Cs2RbRuF6 (space group Fm-3m) was studied in HSE06, where its calculated band gap equals 2.66 eV.
Sr2Ni4Ga3Sn (space group P-4m2) was studied in r2SCAN, where its absorptive part of the interband relative permittivity at 0.5 eV equals 80, its absorptive part of the interband relative permittivity at 0.75 eV equals 51, its absorptive part of the interband relative permittivity at 1 eV equals 35, its absorptive part of the interband relative permittivity at 1.25 eV equals 26, its absorptive part of the interband relative permittivity at 1.5 eV equals 20 and its absorptive part of the interband relative permittivity at 2 eV equals 12.
Within r2SCAN, CaAg4P2 (space group R-3m) is found to have an absorptive part of the interband relative permittivity at 3 eV of 13 and an absorptive part of the interband relative permittivity at 5 eV of 7.8.
Within r2SCAN, Sm2Ti2O5S2 (space group I4/mmm) is found to have a bulk elastic modulus of 140 GPa.
Within HSE06, LaEuCuS3 (space group Pnma) is found to have a calculated band gap of 1.16 eV.
Within r2SCAN, WNi6Al (space group P4/mmm) (remark: metallic, and in good metals electrons carry most of the heat) is found to have a B/G ratio of 2.23, a v_l of 5.98 km/s, a v_t of 3.17 km/s, an average sound velocity of 3.54 km/s, a Debye temp. of 470 K and a minimum lattice thermal conductivity κ_min of 1.4 W m-1 K-1.
Within r2SCAN, Ca2Pd3AgAl4 (space group P-4m2) is found to have a CIELAB lightness of 88, an a* value of -2, a CIELAB yellow-blue coordinate b* of 5 and a C*_ab of 5.
Cs2KLiTe2 (space group Ibam) was studied in r²SCAN+rVV10, where its NN Li–Te separation equals 2.98 angstrom, its NN K–Te separation equals 3.37 angstrom and its NN Cs–Te separation equals 3.76 angstrom.
Within r2SCAN, ScNiBN (space group P4/nmm) is found to have a ΔH_f of -1.22 eV per atom.
Pb4SBr6 (space group Cm) was studied in r²SCAN+rVV10, where its ⟨q_Bader⟩(Pb) equals 1.18 e, its ⟨q_Bader⟩(S) equals -0.98 e and its ⟨q_Bader⟩(Br) equals -0.62 e.
Within r²SCAN+rVV10 shifted to the HSE06 gap, C14H13N3O3 (space group Cc) is found to have a refractive index n (λ → ∞) of 1.92, an electronic dielectric constant of 3.68, a real part of the complex refractive index at 589 nm of 2.11, an optical anisotropy Δn in the long-wavelength limit of 0.590, a birefringence (λ = 589 nm) of 0.874 and a direct optical absorption onset E_onset at 1 μm⁻¹ of 2.67 eV.
Within r2SCAN, La3AsO3 (space group R-3) is found to have an energy above the hull (EAH) of 83 meV atom⁻¹, a cohesive energy (E_coh) of 6.38 eV per atom and a calculated density of 5.71 g/cm3.
BaW2O6 (space group C2/m) was studied in r²SCAN+U, where its density-of-states mass of conduction electrons equals 6.9 mₑ, its effective density of states in the conduction band at 300 K equals 4.6e+20 cm^-3, its separation between the lowest conduction band and the next one of the same spin equals 0.38 eV, its separation between E_c↑ and E_c↓ equals 0.60 eV, its hole eff. mass equals 4.4 mₑ and its hole density-of-states effective mass equals 5.0 mₑ.
UNi2B2C (space group I4/mmm) was studied in r2SCAN, where its elastic constant C11 equals 279 GPa, its elastic constant C12 equals 147 GPa, its elastic constant C13 equals 153 GPa, its elastic constant C33 equals 321 GPa, its elastic constant C44 equals 92.8 GPa and its elastic constant C66 equals 127 GPa.
LaNiCu4 (space group P-6m2) was studied in r2SCAN, where its unscreened Drude plasma frequency ħω_p equals 4.04 eV, its lowest bare plasma energy over all polarisations equals 3.29 eV, its lowest plasmon frequency equals 8.76 eV, its −ε′/ε″ (633 nm) equals 0.47, its solar absorptance of an opaque sample equals 34 % and its light transmittance τ_v of a 10 nm layer equals 31 %.
Within r2SCAN, V2NiPt6 (space group Fmmm) is found to have a V 3d contribution to N(E_F) in states per eV per V atom of 0.88, a Ni 3d contribution to N(E_F) in states per eV per Ni atom of 0.96 and a Pt 5d contribution to N(E_F) in states per eV per Pt atom of 0.44.